Relaxed structures from a DFT study of Zn on Ge's site at the Lomer edge dislocation in Ge (Fd-3m)

They can include metastable forms and reference structures, such as a clean host or a free molecule. Learned potentials proposed many of the starting structures, and made any amorphous part.

The defect in the dipole's cell (Ge559Zn, charge -2, net moment 0.2 μB), relaxed in r2SCAN:
560
Lattice="19.962 -20.1924 -2.0262 19.9653 20.1924 1.9898 0 0 16.0607" pbc="T T T"
Ge 20.035 -18.036 -0.02
Ge 18.155 -16.55 -0.019
Ge 22.141 -16.59 -0.023
Ge 20.48 -12.272 -0.02
Ge 24.498 -12.277 -0.025
Ge 16.569 -12.214 -0.02
Ge 12.662 -12.051 0.007
Ge 26.57 -10.854 -0.026
Ge 18.548 -10.797 -0.019
Ge 22.496 -10.828 -0.021
Ge 10.644 -10.737 0.003
Ge 14.666 -10.74 -0.002
Ge 8.648 -6.76 -0.008
Ge 12.647 -6.759 -0.012
Ge 16.525 -6.599 -0.016
Ge 20.403 -6.495 -0.018
Ge 24.432 -6.463 -0.023
Ge 28.559 -6.32 -0.026
Ge 32.656 -6.317 -0.03
Ge 10.647 -5.464 -0.01
Ge 6.783 -5.252 -0.008
Ge 14.513 -5.252 -0.013
Ge 18.368 -5.054 -0.017
Ge 22.346 -5.038 -0.021
Ge 26.404 -4.966 -0.023
Ge 34.813 -4.965 -0.032
Ge 30.606 -4.785 -0.028
Ge 9.402 -1.295 -0.011
Ge 11.898 -1.294 -0.013
Ge 5.626 -0.814 -0.005
Ge 15.672 -0.814 -0.016
Ge 1.591 -0.738 -0.005
Ge 19.701 -0.741 -0.022
Ge 23.735 -0.694 -0.026
Ge 37.478 -0.691 -0.041
Ge 27.812 -0.588 -0.008
Ge 33.4 -0.588 -0.013
Ge 19.674 -19.442 1.989
Ge 22.328 -15.157 1.986
Ge 18.346 -15.131 1.99
Ge 20.386 -13.699 1.988
Ge 24.422 -13.741 1.984
Ge 16.508 -13.581 1.992
Ge 10.646 -9.402 2.006
Ge 14.67 -9.402 2.002
Ge 18.557 -9.397 1.99
Ge 22.501 -9.375 1.986
Ge 26.572 -9.354 1.981
Ge 30.609 -9.344 1.979
Ge 8.629 -8.085 2.004
Ge 12.662 -8.084 2
Ge 16.595 -7.962 1.998
Ge 20.492 -7.924 1.989
Ge 24.505 -7.927 1.985
Ge 28.585 -7.836 1.98
Ge 10.649 -4.158 1.996
Ge 6.869 -3.886 1.997
Ge 14.431 -3.885 1.992
Ge 18.19 -3.634 1.989
Ge 22.166 -3.602 1.984
Ge 26.265 -3.514 1.99
Ge 34.951 -3.512 1.982
Ge 30.606 -3.258 1.985
Ge 8.875 -2.584 1.996
Ge 12.423 -2.585 1.994
Ge 5.182 -2.21 2.001
Ge 16.119 -2.209 1.992
Ge 20.067 -2.146 1.986
Ge 24.082 -2.111 1.987
Ge 37.136 -2.111 1.969
Ge 28.235 -1.995 1.997
Ge 32.977 -1.997 1.989
Ge 8.272 1.976 1.999
Ge 13.027 1.976 1.993
Ge 4.098 2.116 2.006
Ge 17.194 2.116 1.987
Ge 21.212 2.157 1.988
Ge 25.161 2.218 1.985
Ge 36.048 2.219 1.976
Ge 28.847 2.604 1.996
Ge 32.364 2.603 1.997
Ge 10.649 3.243 1.996
Ge 6.297 3.498 2.002
Ge 14.998 3.503 1.991
Ge 19.109 3.607 1.99
Ge 23.089 3.645 1.985
Ge 26.841 3.903 1.979
Ge 34.368 3.904 1.974
Ge 30.606 4.196 2.001
Ge 8.621 7.82 1.999
Ge 12.674 7.822 1.994
Ge 16.756 7.919 1.991
Ge 20.774 7.923 1.984
Ge 24.684 7.98 1.979
Ge 28.594 8.139 1.998
Ge 10.648 9.328 1.997
Ge 14.685 9.341 1.995
Ge 18.758 9.369 1.988
Ge 22.706 9.398 1.982
Ge 26.589 9.45 1.993
Ge 24.737 13.594 1.982
Ge 16.825 13.734 1.993
Ge 20.858 13.701 1.988
Ge 22.894 15.14 1.984
Ge 18.913 15.157 1.99
Ge 20.041 -18.035 3.996
Ge 22.145 -16.589 3.994
Ge 18.163 -16.548 3.998
Ge 20.484 -12.272 3.997
Ge 24.501 -12.276 3.992
Ge 16.58 -12.208 4.001
Ge 12.658 -12.077 4.004
Ge 26.571 -10.855 3.99
Ge 10.643 -10.751 4.005
Ge 14.661 -10.753 4.002
Ge 18.555 -10.791 3.999
Ge 22.498 -10.827 3.994
Ge 8.646 -6.749 4.007
Ge 12.65 -6.748 4.003
Ge 16.531 -6.586 4.001
Ge 20.404 -6.495 3.996
Ge 24.429 -6.466 3.993
Ge 28.559 -6.324 3.99
Ge 32.657 -6.32 3.987
Ge 10.647 -5.457 4.005
Ge 6.779 -5.245 4.007
Ge 14.517 -5.244 4.002
Ge 18.376 -5.047 4
Ge 22.346 -5.036 3.993
Ge 26.402 -4.975 3.996
Ge 34.816 -4.973 3.986
Ge 30.606 -4.789 3.99
Ge 9.403 -1.298 4.006
Ge 11.898 -1.297 4.004
Ge 5.631 -0.815 4.01
Ge 15.669 -0.815 4
Ge 1.598 -0.743 4.013
Ge 19.695 -0.746 3.997
Ge 23.726 -0.699 3.996
Ge 37.487 -0.695 3.979
Ge 27.824 -0.565 3.993
Ge 33.385 -0.564 3.986
Ge 7.861 0.562 4.008
Ge 13.439 0.564 4.002
Ge 3.753 0.701 4.014
Ge 17.543 0.705 3.996
Ge 21.577 0.752 3.997
Ge 25.6 0.822 3.994
Ge 35.61 0.821 3.984
Ge 29.359 1.301 3.994
Ge 31.851 1.301 3.994
Ge 10.648 4.775 4.005
Ge 6.435 4.958 4.011
Ge 14.858 4.96 3.999
Ge 18.922 5.039 3.997
Ge 22.901 5.062 3.992
Ge 26.753 5.268 3.988
Ge 34.46 5.269 3.983
Ge 30.608 5.478 4.004
Ge 8.596 6.306 4.008
Ge 12.699 6.309 4.002
Ge 16.83 6.457 4
Ge 20.863 6.498 3.994
Ge 24.74 6.612 3.99
Ge 28.614 6.784 3.99
Ge 32.6 6.786 3.987
Ge 14.683 10.843 4.002
Ge 18.756 10.821 3.996
Ge 22.7 10.798 3.991
Ge 26.588 10.789 3.998
Ge 24.663 12.231 3.995
Ge 16.752 12.268 3.999
Ge 20.765 12.272 3.994
Ge 12.669 12.359 4.004
Ge 19.093 16.595 3.997
Ge 23.074 16.56 3.991
Ge 21.195 18.046 3.992
Ge 19.673 -19.442 6.004
Ge 22.328 -15.157 6.003
Ge 18.346 -15.131 6.008
Ge 20.386 -13.698 6.005
Ge 24.422 -13.741 6
Ge 16.507 -13.581 6.01
Ge 10.646 -9.401 6.004
Ge 14.669 -9.402 6.002
Ge 18.557 -9.396 6.009
Ge 22.499 -9.378 6.004
Ge 26.571 -9.355 5.998
Ge 30.608 -9.346 5.995
Ge 8.629 -8.084 6.01
Ge 12.661 -8.083 6.006
Ge 16.594 -7.961 6.005
Ge 20.494 -7.923 6.007
Ge 24.502 -7.931 6.001
Ge 28.584 -7.839 5.996
Ge 10.649 -4.159 6.014
Ge 6.87 -3.888 6.017
Ge 14.431 -3.887 6.012
Ge 18.188 -3.634 6.009
Ge 22.163 -3.606 6.002
Ge 26.266 -3.51 5.998
Ge 34.949 -3.505 5.99
Ge 30.606 -3.251 5.994
Ge 8.876 -2.585 6.014
Ge 12.423 -2.587 6.013
Ge 5.186 -2.209 6.019
Ge 16.116 -2.208 6.01
Ge 20.066 -2.147 6.006
Ge 24.077 -2.116 6.003
Ge 37.141 -2.115 5.986
Ge 28.234 -1.981 5.998
Ge 32.977 -1.981 5.99
Ge 8.273 1.975 6.016
Ge 13.026 1.975 6.011
Ge 4.101 2.117 6.022
Ge 17.191 2.118 6.003
Ge 21.206 2.157 6.004
Ge 25.153 2.221 5.999
Ge 36.056 2.222 5.99
Ge 28.834 2.597 5.994
Ge 32.376 2.596 5.994
Ge 10.649 3.241 6.013
Ge 6.299 3.498 6.018
Ge 14.996 3.502 6.008
Ge 19.104 3.608 6.006
Ge 23.081 3.646 6.001
Ge 26.833 3.905 5.997
Ge 34.375 3.906 5.992
Ge 30.605 4.174 5.994
Ge 8.622 7.821 6.015
Ge 12.672 7.823 6.011
Ge 16.753 7.92 6.007
Ge 20.768 7.924 6.002
Ge 24.672 7.985 5.999
Ge 28.595 8.114 5.996
Ge 10.647 9.329 6.013
Ge 14.683 9.342 6.01
Ge 18.755 9.37 6.004
Ge 22.698 9.404 6.001
Ge 26.591 9.438 5.998
Ge 24.73 13.607 5.998
Ge 16.829 13.73 6.01
Ge 20.857 13.702 6.003
Ge 22.887 15.148 6
Ge 18.913 15.159 6.004
Ge 20.034 -18.034 8.012
Ge 22.141 -16.59 8.01
Ge 18.155 -16.549 8.015
Ge 20.478 -12.273 8.015
Ge 24.497 -12.278 8.009
Ge 16.568 -12.213 8.021
Ge 12.659 -12.053 8.002
Ge 26.569 -10.855 8.006
Ge 18.547 -10.796 8.017
Ge 22.495 -10.829 8.012
Ge 10.643 -10.737 8.007
Ge 14.664 -10.741 8.007
Ge 8.648 -6.76 8.023
Ge 12.647 -6.758 8.019
Ge 16.525 -6.598 8.019
Ge 20.403 -6.494 8.014
Ge 24.429 -6.467 8.006
Ge 28.558 -6.321 8.002
Ge 32.656 -6.321 7.999
Ge 10.646 -5.463 8.021
Ge 6.783 -5.251 8.024
Ge 14.513 -5.252 8.019
Ge 18.369 -5.053 8.016
Ge 22.346 -5.036 8.011
Ge 26.399 -4.973 8.003
Ge 34.815 -4.971 7.993
Ge 30.607 -4.789 7.999
Ge 9.403 -1.297 8.022
Ge 11.898 -1.297 8.021
Ge 5.63 -0.814 8.027
Ge 15.668 -0.814 8.017
Ge 1.598 -0.741 8.03
Ge 19.695 -0.744 8.013
Ge 23.727 -0.7 8.01
Ge 37.487 -0.695 7.993
Ge 27.823 -0.565 8.002
Ge 33.386 -0.564 7.996
Ge 7.861 0.563 8.025
Ge 13.439 0.565 8.019
Ge 3.753 0.702 8.03
Ge 17.543 0.706 8.012
Ge 21.577 0.753 8.011
Ge 25.6 0.822 8.005
Ge 35.611 0.822 7.995
Ge 29.358 1.3 7.994
Ge 31.85 1.301 7.994
Ge 10.648 4.774 8.022
Ge 6.435 4.958 8.027
Ge 14.859 4.961 8.015
Ge 18.921 5.038 8.014
Ge 22.9 5.062 8.01
Ge 26.753 5.269 8.007
Ge 34.46 5.269 8.001
Ge 30.607 5.478 7.985
Ge 8.596 6.307 8.024
Ge 12.699 6.308 8.019
Ge 16.83 6.457 8.016
Ge 20.862 6.498 8.011
Ge 24.74 6.611 8.008
Ge 28.613 6.784 8.002
Ge 32.6 6.785 8
Ge 14.685 10.841 8.019
Ge 18.757 10.819 8.013
Ge 22.699 10.799 8.01
Ge 26.586 10.79 7.998
Ge 24.662 12.233 8.002
Ge 16.753 12.265 8.015
Ge 20.764 12.273 8.011
Ge 12.67 12.356 8.02
Ge 19.097 16.591 8.014
Ge 23.077 16.561 8.011
Ge 21.197 18.044 8.012
Ge 19.662 -19.443 10.018
Ge 22.315 -15.158 10.02
Ge 18.324 -15.133 10.026
Ge 20.372 -13.701 10.022
Ge 24.415 -13.743 10.016
Ge 16.48 -13.591 10.031
Ge 10.645 -9.418 10.028
Ge 14.659 -9.419 10.027
Ge 18.555 -9.397 10.023
Ge 22.499 -9.375 10.019
Ge 26.571 -9.353 10.013
Ge 30.608 -9.344 10.009
Ge 8.633 -8.093 10.029
Ge 12.657 -8.092 10.026
Ge 16.585 -7.973 10.026
Ge 20.491 -7.923 10.021
Ge 24.504 -7.928 10.016
Ge 28.585 -7.835 10.011
Ge 10.649 -4.161 10.029
Ge 6.87 -3.889 10.031
Ge 14.431 -3.888 10.027
Ge 18.19 -3.636 10.023
Ge 22.166 -3.601 10.019
Ge 26.263 -3.516 10.008
Ge 34.95 -3.51 9.999
Ge 30.604 -3.259 10.004
Ge 8.876 -2.586 10.03
Ge 12.423 -2.587 10.029
Ge 5.183 -2.211 10.033
Ge 16.118 -2.211 10.024
Ge 20.067 -2.147 10.021
Ge 24.082 -2.111 10.02
Ge 37.135 -2.109 10.003
Ge 28.234 -1.996 9.999
Ge 32.975 -1.995 9.992
Ge 8.272 1.977 10.034
Ge 13.027 1.976 10.028
Ge 4.098 2.116 10.039
Ge 17.194 2.118 10.02
Ge 21.211 2.156 10.02
Ge 25.161 2.219 10.013
Ge 36.048 2.219 10.004
Ge 28.846 2.604 9.992
Ge 32.363 2.603 9.992
Ge 10.649 3.244 10.032
Ge 6.298 3.499 10.035
Ge 14.998 3.502 10.024
Ge 19.109 3.608 10.023
Ge 23.088 3.644 10.019
Ge 26.841 3.903 10.016
Ge 34.367 3.904 10.01
Ge 30.604 4.195 9.988
Ge 8.62 7.821 10.033
Ge 12.673 7.821 10.027
Ge 16.756 7.92 10.025
Ge 20.773 7.923 10.02
Ge 24.682 7.98 10.019
Ge 28.591 8.141 9.993
Ge 10.647 9.326 10.029
Ge 14.685 9.341 10.027
Ge 18.759 9.368 10.021
Ge 22.705 9.399 10.018
Ge 26.586 9.452 10.002
Ge 24.736 13.595 10.016
Ge 16.828 13.731 10.022
Ge 20.857 13.703 10.02
Ge 22.893 15.141 10.017
Ge 18.913 15.159 10.023
Ge 19.968 -18.028 12.026
Ge 22.101 -16.592 12.024
Ge 18.068 -16.547 12.028
Ge 20.478 -12.272 12.028
Ge 24.497 -12.276 12.022
Ge 16.569 -12.211 12.031
Ge 12.641 -12.103 12.034
Ge 26.569 -10.854 12.02
Ge 10.643 -10.757 12.035
Ge 14.642 -10.767 12.032
Ge 18.547 -10.795 12.03
Ge 22.495 -10.827 12.026
Ge 8.648 -6.762 12.037
Ge 12.647 -6.76 12.033
Ge 16.525 -6.598 12.032
Ge 20.402 -6.495 12.028
Ge 24.432 -6.463 12.023
Ge 28.559 -6.321 12.018
Ge 32.656 -6.318 12.015
Ge 10.647 -5.464 12.036
Ge 6.784 -5.253 12.038
Ge 14.512 -5.253 12.033
Ge 18.369 -5.054 12.03
Ge 22.346 -5.038 12.025
Ge 26.404 -4.968 12.021
Ge 34.813 -4.965 12.011
Ge 30.607 -4.785 12.017
Ge 9.402 -1.296 12.037
Ge 11.899 -1.295 12.036
Ge 5.627 -0.815 12.041
Ge 15.673 -0.816 12.031
Ge 1.591 -0.739 12.047
Ge 19.702 -0.742 12.03
Ge 23.735 -0.696 12.03
Ge 37.479 -0.689 12.014
Ge 27.812 -0.588 12.002
Ge 33.399 -0.586 11.996
Ge 7.855 0.561 12.04
Ge 13.447 0.563 12.036
Ge 3.747 0.699 12.045
Ge 17.549 0.703 12.026
Ge 21.59 0.75 12.026
Ge 25.621 0.816 12.016
Ge 35.59 0.817 12.007
Ge 29.371 1.248 11.955
Ge 31.84 1.251 11.957
Ge 10.648 4.776 12.042
Ge 6.429 4.958 12.045
Ge 14.865 4.959 12.031
Ge 18.933 5.038 12.032
Ge 22.921 5.06 12.028
Ge 26.798 5.273 12.022
Ge 34.412 5.273 12.017
Ge 30.602 5.453 11.995
Ge 8.592 6.306 12.04
Ge 12.701 6.306 12.034
Ge 16.837 6.456 12.032
Ge 20.876 6.495 12.028
Ge 24.766 6.601 12.028
Ge 28.645 6.804 11.981
Ge 32.563 6.801 11.98
Ge 14.684 10.843 12.033
Ge 18.757 10.822 12.028
Ge 22.701 10.798 12.024
Ge 26.597 10.772 12.023
Ge 24.671 12.22 12.024
Ge 16.751 12.268 12.03
Ge 20.766 12.273 12.026
Ge 12.669 12.358 12.034
Ge 19.093 16.596 12.032
Ge 23.076 16.559 12.026
Ge 21.196 18.045 12.028
Ge 19.66 -19.443 14.034
Ge 22.317 -15.158 14.029
Ge 18.327 -15.134 14.032
Ge 20.374 -13.701 14.033
Ge 24.416 -13.742 14.029
Ge 16.482 -13.592 14.032
Ge 10.646 -9.418 14.043
Ge 14.659 -9.419 14.037
Ge 18.556 -9.397 14.037
Ge 22.5 -9.375 14.034
Ge 26.572 -9.353 14.028
Ge 30.608 -9.343 14.025
Ge 8.633 -8.093 14.045
Ge 12.658 -8.092 14.042
Ge 16.586 -7.973 14.037
Ge 20.492 -7.923 14.035
Ge 24.504 -7.927 14.031
Ge 28.585 -7.835 14.026
Ge 10.649 -4.162 14.043
Ge 6.871 -3.89 14.045
Ge 14.43 -3.89 14.041
Ge 18.188 -3.636 14.037
Ge 22.165 -3.606 14.032
Ge 26.269 -3.507 14.029
Ge 34.945 -3.503 14.02
Ge 30.606 -3.249 14.024
Ge 8.877 -2.587 14.044
Ge 12.422 -2.588 14.042
Ge 5.185 -2.212 14.048
Ge 16.116 -2.212 14.039
Ge 20.067 -2.15 14.035
Ge 24.08 -2.116 14.033
Ge 37.137 -2.115 14.016
Ge 28.237 -1.977 14.028
Ge 32.974 -1.977 14.021
Ge 8.257 1.977 14.046
Ge 13.044 1.977 14.041
Ge 17.223 2.12 14.032
Ge 21.28 2.162 14.034
Ge 25.308 2.234 14.028
Ge 35.901 2.237 14.021
Ge 29.066 2.506 14.022
Ge 32.145 2.504 14.027
Ge 10.649 3.235 14.044
Ge 6.277 3.494 14.049
Ge 15.02 3.499 14.037
Ge 19.151 3.604 14.037
Ge 23.18 3.646 14.032
Ge 27.056 3.912 14.028
Ge 34.153 3.912 14.022
Zn 30.606 4.362 14.025
Ge 8.621 7.821 14.046
Ge 12.673 7.822 14.041
Ge 16.756 7.92 14.039
Ge 20.774 7.924 14.033
Ge 24.683 7.982 14.03
Ge 28.611 8.089 14.027
Ge 10.647 9.329 14.043
Ge 14.685 9.342 14.041
Ge 18.759 9.37 14.035
Ge 22.706 9.4 14.031
Ge 26.61 9.424 14.028
Ge 24.737 13.595 14.029
Ge 16.826 13.735 14.038
Ge 20.858 13.702 14.034
Ge 22.894 15.14 14.032
Ge 18.914 15.158 14.036
Ge 4.07 2.12 14.053
Ge 13.446 0.564 16.047
Ge 17.549 0.704 16.04
Ge 21.59 0.752 16.044
Ge 25.621 0.817 16.043
Ge 35.59 0.816 16.033
Ge 10.649 4.775 16.047
Ge 14.866 4.96 16.042
Ge 18.935 5.036 16.041
Ge 22.923 5.06 16.035
Ge 26.801 5.273 16.033
Ge 34.414 5.273 16.027
Ge 12.703 6.307 16.048
Ge 16.838 6.454 16.045
Ge 20.877 6.494 16.038
Ge 24.768 6.601 16.03
Ge 14.684 10.843 16.048
Ge 18.757 10.822 16.042
Ge 22.701 10.798 16.038
Ge 26.597 10.772 16.034
Ge 24.672 12.22 16.035
Ge 16.751 12.269 16.044
Ge 20.766 12.273 16.04
Ge 12.669 12.36 16.049
Ge 19.094 16.592 16.044
Ge 23.077 16.559 16.039
Ge 21.196 18.042 16.041
Ge 7.854 0.562 16.051
Ge 3.747 0.7 16.059
Ge 31.841 1.248 16.094
Ge 29.372 1.25 16.092
Ge 6.429 4.957 16.055
Ge 30.612 5.453 16.054
Ge 8.594 6.304 16.053
Ge 28.651 6.8 16.07
Ge 32.569 6.804 16.069
